DFT results

Calculations on AcHgO<sub>6</sub>I (#149) ((0001) in-plane biaxial strain of -3%) with PBEsol yield a lowest optical phonon at the zone centre (negative if imaginary) of -49.84 cm⁻¹, a mean electronic relative permittivity of 4.193, a long-wavelength refractive index (mean over directions) of 2.048 and a birefringence (extraordinary less ordinary index) of -0.100.
With HISS, we obtain for CuGaGe (#216) a lowest optical phonon at the zone centre (negative if imaginary) of 137.9 cm⁻¹.